Simulation summary

Within PBEsol ΔSCF on r2SCAN+rVV10 geometries, a surface Ru atom (bonded to H and 9 Ru, and to C of the adsorbate; 0.1 Å above the adsorbate-free surface's top heavy atom) beside the adsorbed product of the step RuCp2 → C10H9Ru* + H* (RuCp2 dissociates at a C-H bond of a ring) on clean (0001) surface of ruthenium (coverage 0.99 per nm²) (remark: its lab check passed, but had no case like this; the product may have lower forms) is found to have a Ru 3d5/2 binding energy (referenced to the Fermi level, calibrated to one measured line) of 279.84 eV and a ΔEB(Ru 3d5/2) relative to the substrate line of -0.15 eV.